{"formula": "WCl5_ads + H_ads → WCl4_ads + HCl_ads on the Si-terminated tetragonal WSi2(112) surface pre-covered by 7.2 hydrogen atoms per square nanometre", "case": "1.24 nm² cell", "xc": "rev-vdW-DF2", "remark": "the layer rearranges into a higher form than its reference, and a lower one may exist; the barrier may be too low, as DFT didn't follow the whole path; DFT didn't follow the whole path", "W-Cl distance in the transition state (breaking bond) [Å]": 2.67, "Cl-H distance in the transition state (forming bond) [Å]": 1.41, "magnitude of the transition state's imaginary frequency (rigid slab) [cm-1]": 145, "net Bader charge on the adsorbate in the transition state [e]": -0.67, "zero-point correction to the forward barrier [eV]": -0.09}